V4Y3PrO16 (space group C222, no. 21) by DFT-r2SCAN -> CBM effective mass 1.20 m_e
AgCoAsO4 (space group I-4) by r2SCAN+U -> CBM effective mass 0.38 m_e
CoMg14CuO16 (space group Pmmm, no. 47) by r2SCAN+U -> CBM effective mass 2.20 m_e
C7H2BrCl2N (space group P21/c, no. 14) by r2SCAN+rVV10 -> CBM effective mass 7.70 m_e
Ca3Li4Si2N6 (space group C2/m, no. 12) by DFT-r2SCAN -> CBM effective mass 0.72 m_e
K2Pb3Cl8 (space group C2/m) by r2SCAN+rVV10 -> CBM effective mass 0.65 m_e
NpBa2KS5 (space group Immm, no. 71) by r2SCAN+rVV10 -> CBM effective mass 3.10 m_e
VTiRbS4 (space group Cm, no. 8) by DFT-r2SCAN -> CBM effective mass 1.00 m_e
CaCo2Si4O12 (space group C2) by r2SCAN+U -> CBM effective mass 18.00 m_e
Cu2TiS3 (space group P21/m) by r2SCAN+rVV10 -> CBM effective mass 1.10 m_e
samsonite (MnAg4Sb2S6) by DFT-r2SCAN -> CBM effective mass 0.61 m_e
WCs2Cl4F2 (space group C2/m, no. 12) by r2SCAN+U+rVV10 -> CBM effective mass 29.00 m_e
ULa2O6 (space group Immm, no. 71) by DFT-r2SCAN -> CBM effective mass 4.80 m_e
Na7O2Br3 (space group I4/mmm, no. 139) by DFT-r2SCAN -> CBM effective mass 0.35 m_e
CaGeO3 (space group C2/c, no. 15) by DFT-r2SCAN -> CBM effective mass 0.46 m_e
H3OPF6 (space group P-1, no. 2) by r2SCAN+rVV10 -> CBM effective mass 0.59 m_e